## reaction Ru(cymene)(tmm)* → Ru(CH2C(CH)CH2)(cymene)* + H* on Ru(0001) precovered with 5.0 H per nm², 1.59 nm² cell, cymene: p-cymene, tmm: trimethylenemethane
optB88-vdW//rev-vdW-DF2 results
remark: the same calculation in rev-vdW-DF2 missed its lab check on clean surfaces' barriers; the search may have missed a lower arrangement of the layer
activation energy from the adsorbed reactant: 0.61 eV

## the reaction SiCl2F* → SiCl2* + F* on Si-terminated Mo5Si3(110)
rev-vdW-DF2 results
remark: this method missed its lab check
activation energy from the adsorbed reactant: 0.58 eV